r2SCAN predicts that rhombohedral Ta4Ca3O12F2 [R-3m, no. 166] has an average Bader volume per Ca atom of 12.2 Å^3, an average Bader volume per Ta atom of 8.9 Å^3, an average Bader volume per O atom of 14.5 Å^3 and an average Bader volume per F atom of 16.6 Å^3.
r2SCAN gives La3CoGa3 [C2/m] an average Bader volume per La atom of 25.6 Å^3, an average Bader volume per Co atom of 17.9 Å^3 and an average Bader volume per Ga atom of 25.4 Å^3.
r2SCAN gives monoclinic GaZn11Sc [C2/m, no. 12] an average Bader volume per Sc atom of 12.9 Å^3, an average Bader volume per Zn atom of 14.9 Å^3 and an average Bader volume per Ga atom of 16.2 Å^3.
r2SCAN+U predicts that K2NpSnBr8 [P2/m] has an average Bader volume per K atom of 22.7 Å^3, an average Bader volume per Np atom of 19.8 Å^3, an average Bader volume per Sn atom of 24.9 Å^3 and an average Bader volume per Br atom of 44.1 Å^3.
r2SCAN predicts that monoclinic BiRb2SbO4 [C2, no. 5] has an average Bader volume per Rb atom of 26.0 Å^3, an average Bader volume per Bi atom of 25.8 Å^3, an average Bader volume per Sb atom of 24.2 Å^3 and an average Bader volume per O atom of 16.8 Å^3.
r2SCAN predicts that rhombohedral InPd2Sr [R-3m, no. 166] has an average Bader volume per Sr atom of 20.5 Å^3, an average Bader volume per Pd atom of 25.8 Å^3 and an average Bader volume per In atom of 23.8 Å^3.
r2SCAN predicts that cubic AgSbF6 [Ia-3, no. 206] has an average Bader volume per Ag atom of 20.5 Å^3, an average Bader volume per Sb atom of 8.2 Å^3 and an average Bader volume per F atom of 14.3 Å^3.
r2SCAN predicts that monoclinic OsYNa2O6 [P2_1/c, no. 14] has an average Bader volume per Na atom of 8.3 Å^3, an average Bader volume per Y atom of 12.4 Å^3, an average Bader volume per Os atom of 9.3 Å^3 and an average Bader volume per O atom of 14.5 Å^3.
r2SCAN gives monoclinic La2SiO5 [P2_1/c, no. 14] an average Bader volume per La atom of 18.4 Å^3, an average Bader volume per Si atom of 2.9 Å^3 and an average Bader volume per O atom of 15.5 Å^3.
r2SCAN predicts that hexagonal Sn3CuCe5 [P6_3/mcm, no. 193] has an average Bader volume per Ce atom of 24.6 Å^3, an average Bader volume per Cu atom of 23.4 Å^3 and an average Bader volume per Sn atom of 38.7 Å^3.
r2SCAN+rVV10 predicts that C8H8Br2F2 [P21/c] has an average Bader volume per C atom of 8.1 Å^3, an average Bader volume per H atom of 6.3 Å^3, an average Bader volume per Br atom of 33.8 Å^3 and an average Bader volume per F atom of 15.1 Å^3.
r2SCAN gives tetragonal Pt6ZrSc [P4/mmm, no. 123] an average Bader volume per Sc atom of 9.2 Å^3, an average Bader volume per Zr atom of 11.3 Å^3 and an average Bader volume per Pt atom of 17.9 Å^3.
r2SCAN predicts that MgGa2Al2 [I4/mmm] has an average Bader volume per Mg atom of 8.4 Å^3, an average Bader volume per Ga atom of 30.9 Å^3 and an average Bader volume per Al atom of 11.3 Å^3.
r2SCAN predicts that cubic Cr4CuSe8 [F-43m, no. 216] has an average Bader volume per Cu atom of 14.5 Å^3, an average Bader volume per Cr atom of 10.4 Å^3 and an average Bader volume per Se atom of 26.5 Å^3.
r2SCAN predicts that rhombohedral Hf5N4 [R-3m, no. 166] has an average Bader volume per Hf atom of 13.5 Å^3 and an average Bader volume per N atom of 12.0 Å^3.
r2SCAN predicts that tetragonal AlTa5P2 [I4/mcm, no. 140] has an average Bader volume per Ta atom of 16.0 Å^3, an average Bader volume per Al atom of 14.0 Å^3 and an average Bader volume per P atom of 16.1 Å^3.
r2SCAN predicts that orthorhombic Pt2CaBa2 [Immm, no. 71] has an average Bader volume per Ba atom of 30.6 Å^3, an average Bader volume per Ca atom of 17.5 Å^3 and an average Bader volume per Pt atom of 38.1 Å^3.
r2SCAN+rVV10 predicts that rhombohedral BiSb2As [R3m, no. 160] has an average Bader volume per Bi atom of 35.0 Å^3, an average Bader volume per Sb atom of 31.5 Å^3 and an average Bader volume per As atom of 25.3 Å^3.
r2SCAN gives MgMnAu6 [C2/m] an average Bader volume per Mg atom of 5.6 Å^3, an average Bader volume per Mn atom of 11.2 Å^3 and an average Bader volume per Au atom of 20.0 Å^3.
r2SCAN+U+rVV10 predicts that monoclinic MnMg5I12 [C2/m, no. 12] has an average Bader volume per Mg atom of 6.5 Å^3, an average Bader volume per Mn atom of 13.6 Å^3 and an average Bader volume per I atom of 47.4 Å^3.
r2SCAN predicts that orthorhombic Ga3Zn8Y3 [Immm, no. 71] has an average Bader volume per Y atom of 16.1 Å^3, an average Bader volume per Zn atom of 17.8 Å^3 and an average Bader volume per Ga atom of 19.5 Å^3.
r2SCAN gives triclinic Nb3ScBi6O18 [P1, no. 1] an average Bader volume per Bi atom of 18.6 Å^3, an average Bader volume per Sc atom of 8.6 Å^3, an average Bader volume per Nb atom of 9.3 Å^3 and an average Bader volume per O atom of 13.5 Å^3.
r2SCAN+U predicts that KCeP4O12 [P21] has an average Bader volume per K atom of 20.1 Å^3, an average Bader volume per Ce atom of 17.3 Å^3, an average Bader volume per P atom of 2.9 Å^3 and an average Bader volume per O atom of 16.7 Å^3.
r2SCAN+rVV10 gives monoclinic ScYSrTe4 [P2/m, no. 10] an average Bader volume per Sr atom of 20.4 Å^3, an average Bader volume per Y atom of 16.2 Å^3, an average Bader volume per Sc atom of 12.0 Å^3 and an average Bader volume per Te atom of 47.5 Å^3.
r2SCAN predicts that monoclinic Zr5Sc7 [Cm, no. 8] has an average Bader volume per Sc atom of 17.1 Å^3 and an average Bader volume per Zr atom of 33.3 Å^3.
r2SCAN+rVV10 gives orthorhombic AuLaBaS3 [Cmcm, no. 63] an average Bader volume per Ba atom of 26.3 Å^3, an average Bader volume per La atom of 20.3 Å^3, an average Bader volume per Au atom of 22.7 Å^3 and an average Bader volume per S atom of 28.1 Å^3.
r2SCAN+rVV10 gives orthorhombic TaCuTe3 [Pnma, no. 62] an average Bader volume per Cu atom of 15.1 Å^3, an average Bader volume per Ta atom of 15.5 Å^3 and an average Bader volume per Te atom of 33.5 Å^3.
r2SCAN gives cubic AlNiAs [F-43m, no. 216] an average Bader volume per Ni atom of 16.8 Å^3, an average Bader volume per Al atom of 6.3 Å^3 and an average Bader volume per As atom of 21.2 Å^3.
r2SCAN predicts that hexagonal InIr2Mg4Si [P-6m2, no. 187] has an average Bader volume per Mg atom of 6.4 Å^3, an average Bader volume per Ir atom of 37.6 Å^3, an average Bader volume per In atom of 22.2 Å^3 and an average Bader volume per Si atom of 21.0 Å^3.
r2SCAN predicts that orthorhombic HgCa2F6 [Immm, no. 71] has an average Bader volume per Ca atom of 11.4 Å^3, an average Bader volume per Hg atom of 17.1 Å^3 and an average Bader volume per F atom of 13.9 Å^3.
r2SCAN gives monoclinic SnBiSr2O6 [P2_1/c, no. 14] an average Bader volume per Sr atom of 16.6 Å^3, an average Bader volume per Bi atom of 14.6 Å^3, an average Bader volume per Sn atom of 10.0 Å^3 and an average Bader volume per O atom of 14.4 Å^3.
r2SCAN+rVV10 predicts that 2H-NbS2 has an average Bader volume per Nb atom of 12.1 Å^3 and an average Bader volume per S atom of 25.9 Å^3.